- aqueous-phase hydrolysis of the Si-O linkage by H$_{3}$O⁺ in the Si(OH)F$_{2}$-OSiH$_{3}$ cluster representing SiO$_{2}$, 3 additional explicit H₂O, etchant at 1 mol L⁻¹, associative reaction path: PBE0-D3(BJ)/SMD//B3LYP-D4 (remark: this method missed its lab check; probably too high, as the hydronium must stay beside the bond) activation free energy at 25 °C (largest rise from the reactants or any earlier minimum) 72.1 kJ/mol, common logarithm of the transition-state theory (TST) rate per bond per second in 1 molar etchant at 25 °C 0.2
- hydroxylated α-cristobalite SiO$_{2}$(101) (4.9 OH/nm², single silanols), etch step (*O)3Si(CF3) + HF(g) → (*O)2SiF(CF3) + *OH (HF breaking the Si-O back bond), 1.63 nm² supercell: r²SCAN+rVV10 out-of-plane dipole change per cell with the reaction products still adsorbed (relative to the surface before reaction, positive outwards) 0.03 e Å
- non-crystalline In–Ga–Zn oxide with [In]:[Ga]:[Zn] = 1:3:2, O atom (bonded to 3 Ga; 2.88 Å from the defect) at interstitial H (charge -1; as H on metal; nearest metals Zn at 1.7 Å, Zn at 1.7 Å, Ga at 2.8 Å, Ga at 3.0 Å and Ga at 3.4 Å): r2SCAN (remark: such values missed their lab check; a learned potential made the glass; usually not the lowest form at this charge) nuclear quadrupole coupling constant C_Q of ¹⁷O 6.23 MHz, asymmetry parameter η of the electric field gradient tensor 0.12
- wurtzite Al$_{0.75}$Sc$_{0.25}$N with 8.33% Lu on the cation sublattice, unstressed, one Al$_{32}$Sc$_{12}$Lu$_{4}$N$_{48}$ SQS, uniform polarity inversion across the flat-layer hexagonal state: r2SCAN (remark: the same calculation in r2SCAN+rVV10 missed its lab check; real films switch at far lower fields) intrinsic coercive field from max. dE/dP along the path, forward switching 16.7 MV/cm, intrinsic coercive field from max. dE/dP along the path, backward switching 15.1 MV/cm
- bare (111) face of copper, tricarbonyl(trimethylenemethane)ruthenium adsorbed on a full inhibitor layer of benzotriazole (bound by benzotriazole → C6H4N3* + ½ H2; 4.7 per nm²), less one molecule per cell,, 1.48 nm² surface unit cell: transition-state theory on r²SCAN+rVV10 (remark: not checked against measurements; with estimated vibrations) log10 k$_{des}$ (k$_{des}$ in s⁻¹) for desorption of the intact molecule at 150 °C 12.0
- ζ-Nb$_{2}$O$_{5}$, $\mathrm{S_{O}}$ center, 8f Wyckoff site, 2 Nb neighbours, mean distance 1.94 Å: DD-RSH-CAM (remark: an unsure finite-size correction) (6+/4+) defect level above the top of the valence band 3.19 eV, (6+/4+) defect level below the bottom of the conduction band 1.77 eV
- cubic GaAs, $\mathrm{F_{As}}$ center, charge 0, atom: Ga with 1 F at 2.02 Å and 3 As at 2.41 to 2.49 Å, 2.0 Å from the defect: HSE06 ΔSCF on r²SCAN geometries (remark: such values missed their lab check, which had only other elements; one k-point can split like atoms by about 0.3 eV) Ga 2p core-level shift relative to the perfect crystal 0.56 eV
- Rh(111) with subsurface interstitial N, 3 N* per cell, areal density 5.3 nm⁻², weakest-binding one moved to its minimum-energy site in the first 2.15 Å under the surface, other N* staying adsorbed: rev-vdW-DF2 magnitude of the largest host-atom displacement from all N in the simulation cell 0.68 Å, N-induced host strain energy (supercell total for all N atoms) 1.56 eV